DFT results

Task: estimate the DFT-LDA result for Ag2FeCuAs2O8 in P-4 (remark: doubtful: it includes the strain energy of another functional's geometry).
Answer: mixing energy relative to AgCuAsO4 and AgFeAsO4 in the I-4 structure -15.50 meV/atom

Q: What does hybrid DFT (HSE06) give for a (0001) thin film of Cu3Si (slab thickness of about 8 Å) (remark: doubtful: the k-mesh, or the interpolation on it, may be too coarse)?
A: The workfunction is 4.74 eV.

Task: estimate the MACE-MPA-0 (machine-learned potential) result for a neutral Pd vacancy (V_{Pd}) (12-fold site) in ScPd5Si in P4/mmm (28-atom supercell, referenced to the pure elements).
Answer: E_f 1.73 eV

Q: What does r2SCAN+rVV10 give for MoReS3Te in Pm?
A: The a-axis length is 5.622 Å, the unit-cell parameter b is 3.232 Å and the c-axis length is 13.19 Å.

Q: What does PET-OMAD-S (machine-learned potential) give for Ba2PtAl2 in R-3m?
A: The C11 is 84.46 GPa, the C12 is 32.75 GPa, the C13 is -2.06 GPa, the C33 is 45.08 GPa and the C44 is -4.01 GPa.

Task: estimate the HISS result for substitutional P on the S site (P_{S}) (next to 3 Sn) in WSn3S4Se4 in R3m (sublattice concentration 1/8) (remark: doubtful: the average over energy may be far from the value at the Fermi level itself, and can even change the other way).
Answer: near-Fermi-level density of states (DOS, window half-width ≈ 0.4 eV) 0.345 states/eV per atom

Task: estimate the DFT (r2SCAN) result for a neutral In vacancy (V_{In}) (site 5 of 5) in In12SnBi3 in P4/mmm (supercell of 32 atoms) (remark: doubtful).
Answer: near-Fermi-level density of states (DOS, window half-width ≈ 0.4 eV) 0.415 states/eV per atom

Task: estimate the DFT (PBEsol) result for a (11-20)-oriented Na3LuCl6 surface in R-3 (14.0 Å thick layer).
Answer: VBM depth below vacuum 7.07 eV

Q: What does DFT (PBEsol) give for Pb3CdSSe3 in Cm?
A: The m_e* is 0.19 m_e.

Q: What does DFT (PBEsol) give for substitutional Cd on the Ge site (Cd_{Ge}) (site 2 of 3) in IrGe4 in P3_121 (sublattice concentration 1/24)?
A: The near-Fermi-level density of states (DOS, window half-width ≈ 0.4 eV) is 0.297 states/eV per atom.

Q: What does DFT-LDA give for a (311)-oriented Te surface in Pm-3m (9.5 Å thick layer)?
A: The workfunction is 4.93 eV.
In experiments on Te (amorphous), the work function is 4.95 eV.

Q: What does hybrid DFT (HSE06) give for a (100)-oriented Mo2CoB2 surface in Immm (6.3 Å thick layer) (remark: doubtful: it includes the strain energy of another functional's geometry)?
A: The γ_surf is 4.25 J/m².

Task: estimate the DFT (PBEsol) result for ordered Cs0.5K0.5NaTe in P-3m1.
Answer: B_0 16 GPa

Q: What does DFT (PBEsol) give for a (101) thin film of VPd3Cu2 (~13 Å thick ({301} of the parent tetragonal lattice), outermost Cu replaced by Zn)?
A: The ⟨d_NN⟩ is 2.555 Å, the z_max − z_min of the atomic positions is 12.25 Å and the shortest interatomic distance between a substituted site and the remainder of the film is 2.515 Å.

Task: estimate the rev-vdW-DF2 result for a (010)-oriented RbSnCl3 surface in Amm2 (11.4 Å thick layer) (remark: doubtful: it includes the strain energy of another functional's geometry).
Answer: γ_surf 0.08 J/m²

Task: estimate the hybrid DFT (HSE06) result for substitutional Ti on the In site (Ti_{In}) (site 8 of 8) in ordered InAs0.625Sb0.375 in Pm (sublattice concentration 1/16) (remark: doubtful: the cell isn't fully relaxed).
Answer: calculated maximum gap around the Fermi energy 0.262 eV, calculated energy gap between occupied and unoccupied states 0.262 eV, total magnetization of the cell 1 Bohr magnetons and largest atomic spin magnetic moment 0.926 Bohr magnetons

Task: estimate the hybrid DFT (HSE06) result for a (11-20)-oriented CsTiO6I surface in P312 (5.2 Å thick layer).
Answer: calculated E_g (direct) 4.147 eV

Q: What does DFT (r2SCAN) give for substitutional vanadium on the Se site in MgSeO4 in I-4 (sublattice concentration 1/8)?
A: The total magnetization of the cell is 1 Bohr magnetons and the largest atomic spin magnetic moment is 0.247 Bohr magnetons.

Q: What does BEEF-vdW give for IrRh3Co4Al8 in P4/mmm?
A: The near-Fermi-level density of states (DOS, window half-width ≈ 0.4 eV) is 0.372 states/eV per atom, the electron spin polarization in an energy window around E_F is 13.46 %, the largest atomic spin magnetic moment is 0.455 Bohr magnetons and the mixing energy relative to RhCoAl2 and IrCoAl2 in the P4/mmm structure is 3.792 meV/atom.

Q: What does hybrid DFT (HSE06) give for substitutional Sb on the Hf site (Sb_{Hf}) in 1T-HfTe2 (sublattice concentration 1/9) (remark: doubtful: it includes the strain energy of another functional's geometry)?
A: The energy of substitution is 3.13 eV.

Task: estimate the DFT (PBEsol) result for Fe8Co2Pd4CuNi in I4/mmm.
Answer: net spin moment 1.66 μB/atom

Task: estimate the hybrid DFT (HSE06) result for neutral interstitial Te (Te_{i}) in ordered Cd0.75Zn0.25Se0.5Te0.5 in Pmm2 (supercell of 32 atoms).
Answer: calculated maximum gap around the Fermi energy 1.289 eV and calculated energy gap between occupied and unoccupied states 1.289 eV

Q: What does HLE16 give for a (11-20)-oriented CsIF6 surface in R-3 (16.2 Å thick layer)?
A: The VBM depth below vacuum is 9.98 eV.

Task: estimate the hybrid DFT (HSE06) result for S substituting for O (site 4 of 4) in Ti3VO8 in P2/m (1 in 32).
Answer: energy of substitution 4.29 eV

Task: estimate the DFT (PBEsol) result for a (10-10)-oriented CoV surface in P6_3/mmc (4.1 Å thick layer).
Answer: near-Fermi-level density of states (DOS, window half-width ≈ 0.2 eV) 1.597 states/eV per atom, electron spin polarization in an energy window around E_F 0.90 % and largest atomic spin magnetic moment 0.218 Bohr magnetons

Q: What does DFT (r2SCAN) give for K4AgCl5 in I4?
A: The heat of formation is -1.89 eV/atom.

Q: What does hybrid DFT (HSE06) give for Ga2SSeTe in Cm?
A: The calculated E_g (direct) is 1.613 eV and the hole effective mass m_h* harmonically averaged over directions is 0.637 m_e.

Task: estimate the DFT (r2SCAN) result for ordered LaPdSi1.5Ge0.5 in Amm2.
Answer: average nearest-neighbor distance around Si (CN = 3) 2.459 Å

Q: What does DFT (r2SCAN) give for substitutional C on the P site (C_{P}) in KPbP in P6_3mc (25% C-doped)?
A: The total magnetization of the cell is 1 Bohr magnetons.

Task: estimate the r2SCAN+SOC result for a (001)-oriented AuZn surface in P2_13 (7.5 Å thick layer).
Answer: γ_surf 0.86 J/m²

Q: What does hybrid DFT (HSE06) give for substitutional Cl on the O site (Cl_{O}) (site 1 of 7) in α-Na2Cr2O7 in P-1 (sublattice concentration 1/28)?
A: The a-axis length is 7.309 Å, the unit-cell parameter b is 6.987 Å, the c-axis length is 7.617 Å, the ⟨d_NN⟩ at the dopant site is 2.196 Å and the volumetric strain based on volume per atom is 5.117 %.

Q: What does PBE0 give for a neutral In vacancy (V_{In}) (site 3 of 6) in In6N4PAs in P3m1 (supercell of 36 atoms) (remark: doubtful: the moment doesn't fit the electron count, so bands are partly filled on this k-mesh)?
A: The total magnetization of the cell is 1.5 Bohr magnetons and the largest atomic spin magnetic moment is 0.178 Bohr magnetons.